[r2SCAN+rVV10] Gd-doped tetragonal (P42/nmc) Hf0.5Zr0.5O2 with Gd on 6.25% of cation sites and compensating vacancies on 1.56% of O sites, clamped to the polar phase's (111) plane at +3% biaxial strain, in its own lowest orientation, one quasi-random Hf15Zr15Gd2O63 cell (remark: the tetragonal cell is distorted, and is tetragonal only on average): average Bader charge of Gd = 2.23 e, average Bader charge of Hf = 2.72 e, average Bader charge of Zr = 2.69 e, average Bader charge of O = -1.36 e